With r2SCAN meta-GGA, we obtain for La2Zn3AlGe4 (P-4m2) a volume of 20.3 Å³/atom.
With r²SCAN+rVV10, we obtain for C12H20O4 (P21) a calculated least direct gap of 5.49 eV.
With r2SCAN meta-GGA, we obtain for PdPt$_6$Sb$_2$ (Immm, No. 71) an electrons per atom (filled shells, Sb 5p) of 3.1 and a band centre from the Fermi level (filled shells, Sb 5p) of -5.13 eV.
Calculations on Sc4Pd3Au2 (C2/m) with r2SCAN meta-GGA yield a colour CIELAB (L*) of 69, a colour CIELAB (a*) of 7, a colour CIELAB (b*) of 4 and a colour CIELAB (C*) of 7.
Calculations on Dy$_3$FeGaS$_7$ (P6$_3$, No. 173) with r2SCAN meta-GGA yield a mean field temperature without 4f moments of 309 K, a Curie Weiss temperature without 4f moments of -315 K, a magnon bandwidth of 41 meV and a fastest magnon speed of 19 km/s.
With r²SCAN+rVV10, we obtain for C4H8Cl2N8Zn (P-1) an electron mass (at 3° from a) of 1.8 m_e and an electron mass (at 4° from the normal to the ac plane) of 9.9 m_e.
With r2SCAN meta-GGA, we obtain for Ti$_2$Ni$_9$Ga (P4/mmm, No. 123) a mean Bader charge (Ti) of 1.45 e, a mean Bader charge (Ni) of -0.37 e and a mean Bader charge (Ga) of 0.45 e.
With r²SCAN+rVV10, we obtain for Na$_2$PaPuSe$_4$ (P2/m, No. 10) a resistivity times mean free path along worst axis of 272 ×10⁻¹⁶ Ω m² and a spin polarisation of current of 100 %.
Calculations on MnRhIr$_3$ (Cm, No. 8) with r2SCAN meta-GGA yield a net moment of 0.00 μB/atom.
Calculations on CoH$_2$Br$_2$ (C2/m, No. 12) with r²SCAN+U+rVV10 yield a net moment of 0.60 μB/atom.
Calculations on Np2SnF11 (Ibam) with r²SCAN+U yield an electrons per atom (filled shells, Sn 5p) of 0.7, a band centre from the Fermi level (filled shells, Sn 5p) of -7.46 eV, an electrons per atom (filled shells, F 2p) of 5.5 and a band centre from the Fermi level (filled shells, F 2p) of -5.39 eV.
Calculations on Fe2Rh3Ir5 (C2/m) with r2SCAN meta-GGA yield a nearest neighbours (Fe–Rh) of 2.63 Å, a nearest neighbours (Fe–Ir) of 2.64 Å, a nearest neighbours (Ir–Ir) of 2.67 Å and a nearest neighbours (Rh–Ir) of 2.67 Å.
Calculations on Sc$_4$OsCl$_4$ (C2/c, No. 15) with r2SCAN meta-GGA yield a hole mass (along c) of 1.3 m_e, a hole mass (along b) of 31 m_e and a hole mass (along a) of 32 m_e.
Calculations on TbNi4Au (F-43m) with r2SCAN meta-GGA yield a unscreened plasma energy of free electrons of 3.24 eV, a lowest plasmon of 10.58 eV, a plasmonic quality −ε1/ε2 at 633 nm of 0.37, a sunlight absorbed by an opaque piece of 37 %, a daylight through a 10 nm film of 21 % and a mean interband ε2 from 800 to 2500 nm of 46.
Calculations on K$_2$Eu(CO$_3$)$_2$ (R-3m, No. 166) with r2SCAN meta-GGA yield a site moments (Eu) of 6.73 μB.
Calculations on BaMg$_2$In$_2$ (P4/nmm, No. 129) with r2SCAN meta-GGA yield a width of hyperbolic range of 0.00 eV and a mean interband ε2 from 800 to 2500 nm of 24.
Calculations on K$_2$MgNp$_3$O$_{12}$ (C2/m, No. 12) with r2SCAN meta-GGA yield a net moment of 0.06 μB/atom.
With r2SCAN meta-GGA, we obtain for PbBiInO$_6$ (P4$_2$nm, No. 102) a nearest neighbours (Bi–O) of 2.11 Å, a nearest neighbours (In–O) of 2.15 Å and a nearest neighbours (Pb–O) of 2.16 Å.
With r2SCAN meta-GGA, we obtain for SrTa$_2$F$_{11}$ (Ibam, No. 72) a volume of 15.3 Å³/atom.
Calculations on SiTe2 (P21/c) with r²SCAN+rVV10 yield a bulk over shear modulus of 1.87, a longitudinal sound speed of 2.35 km/s, a transverse sound speed of 1.31 km/s, a mean sound speed of 1.46 km/s, a Debye temperature of 135 K and a minimum lattice thermal conductivity of 0.27 W/(m K).
With r²SCAN+rVV10, we obtain for Cs$_3$Mg$_2$Br$_5$Cl$_2$ (I4/mmm, No. 139) a volume of 32.6 Å³/atom.
Calculations on NiPd$_2$Sb$_4$ (C2/m, No. 12) with r2SCAN meta-GGA yield a plasma frequency of 5.55 eV, a rms Fermi velocity of 7.72 ×10⁵ m/s, a resistivity times mean free path of 13.3 ×10⁻¹⁶ Ω m², a lowest plasma frequency of 4.52 eV, a highest plasma frequency of 6.23 eV and a resistivity times mean free path along best axis of 10.9 ×10⁻¹⁶ Ω m².
Calculations on Sr$_2$AuUS$_5$ (Cmc2$_1$, No. 36) with r2SCAN meta-GGA yield a site moments (U) of 1.48 μB.
Calculations on A15 Ta$_3$Sb with r2SCAN meta-GGA yield an interband ε2 (3 eV) of 22 and an interband ε2 (5 eV) of 14.
Calculations on ZrTi$_5$Ru$_6$ (Immm, No. 71) with r2SCAN meta-GGA yield an absorption of a small sphere in water (400 to 700 nm) of 6.9 μm²/μm³ and an absorption of a small sphere in water (700 to 1350 nm) of 3.1 μm²/μm³.
Calculations on RbAgPo (P6$_3$/mmc, No. 194) with r²SCAN+rVV10 yield a mean electron mass of 0.03 m_e.
With r²SCAN+U, we obtain for Pb$_2$V$_3$O$_9$ (P1, No. 1) a mean Bader basin volume (Pb) of 20.8 Å³, a mean Bader basin volume (V) of 7.3 Å³ and a mean Bader basin volume (O) of 14.2 Å³.
With r²SCAN+U, we obtain for Co$_3$OF$_5$ (Amm2, No. 38) an energy of formation of -2.10 eV/atom.
With r²SCAN+rVV10, we obtain for Ag$_4$GeTe$_3$ (Cc, No. 9) an electron density of states mass of 1.2 m_e, an effective density of conduction states at 300 K of 3.3e+19 per cm³, a distance to the next conduction band of 0.05 eV, a hole mass of 0.56 m_e, a hole density of states mass of 1.1 m_e and an effective density of valence states at 300 K of 2.9e+19 per cm³.
Calculations on RbKHgO$_2$ (I4mm, No. 107) with HSE06 hybrid DFT yield a calculated least direct gap of 3.68 eV, a calculated band gap with spin-orbit coupling of 3.40 eV and a calculated least direct gap with spin-orbit coupling of 3.67 eV.
Calculations on Ti$_{12}$In$_3$Sn (Pmmm, No. 47) with r2SCAN meta-GGA yield a magnetisation of 0.55 T and a spin polarisation at Fermi level of 25 %.
Calculations on Zn$_{12}$Sn (I4/mmm, No. 139) with r2SCAN meta-GGA yield a plasma frequency of 6.93 eV, a rms Fermi velocity of 10.6 ×10⁵ m/s, a resistivity times mean free path of 11.4 ×10⁻¹⁶ Ω m², a lowest plasma frequency of 6.73 eV, a highest plasma frequency of 7.33 eV and a resistivity times mean free path along best axis of 10.8 ×10⁻¹⁶ Ω m².